Q: What does GGA-PBEsol give for selenium replacing nitrogen (SeN) in HfN in P6_3/mmc (1 in 24)?
A: The electronic density of states near the Fermi level (within about 0.4 eV) is 0.256 states/eV per atom.

Q: What does optB88-vdW give for Cu3SbSe4 in I-42m?
A: The electronic density of states near the Fermi level (within about 0.4 eV) is 0.381 states/eV per atom.